a zinc-blende GaN(110) slab (thickness t = 9.7 Å) was studied in PBE, where its E_vac − E_CBM equals 4.3 eV. Measurements on GaN (P63mc) find an electron affinity of 4.1 eV.
Within PBEsol, In6Al2P6SbAs (Cm) is found to have a heat of formation of -0.3 eV atom⁻¹.
cubic Na₃AgI₄ (P4̄3m, cubic) was studied in PET-OMat-S (machine-learned potential), where its volume equals 43 Å³ per atom.
Within PBE, a tetragonal Cu₂TlTe₂(101) slab (I4/mmm, tetragonal) (thickness t = 7.8 Å) is found to have a surface energy γ of 0.2 J m-2.
The (110) surface of B2 RuAl (Pm-3m) (4.2 Å film) was studied in PBE, where its vacuum work function equals 4.7 eV.
The point defect Cl_O (site 1 of 2) in tetragonal Cs₃TaO₈ (I4̄2m, tetragonal) (1 out of 16) was studied in SCAN (remark: doubtful: it includes the strain energy of another functional's geometry), where its energy of substitution equals -0.5 eV.
hexagonal Re₂N (P6₃/mmc, hexagonal) was studied in PBE, where its volume equals 12 Å³ per atom.
Within PBE+D3(BJ), a sheet of SnO (Pmn21) (2 layers) is found to have an E_vac − E_CBM of 3.1 eV. Experimentally, SnO (P4/nmm) has an electron affinity of 3.8 eV (printed film about 4 nm thick, UPS).
The (110) surface of TaNb3 (Fm-3m) (11.6 Å film) was studied in LDA (remark: doubtful: it includes the strain energy of another functional's geometry), where its surface energy γ equals 2.5 J m-2.
Within vdW-DF2, the point defect Coᵢ× in cubic CoNi₃Si₈ (Pm3̄m, cubic) (supercell of 24 atoms) is found to have a DOS within ~0.4 eV of E_F of 0.223 states/eV per atom.
Within vdW-DF, an orthorhombic TiNbO₄(100) slab (Cmmm, orthorhombic) (thickness t = 9.9 Å) (remark: doubtful: it includes the strain energy of another functional's geometry) is found to have a surface energy γ of 0.9 J m-2.
Within PBEsol, the (100) surface of ScAu2 (I4/mmm) (5.3 Å film) is found to have a vacuum work function of 4.0 eV.